Calculated properties

Within r2SCAN+rVV10, Ni1 O15 V9 [P-1] (remark: the magnetic order is undecided) is found to have a maximum atomic magnetic moment μ_max of 1.49 Bohr magnetons, a volume magnetization μ_0M of 0.71 T and an E(lowest non-FM order) − E(FM) of -23 meV per magnetic atom.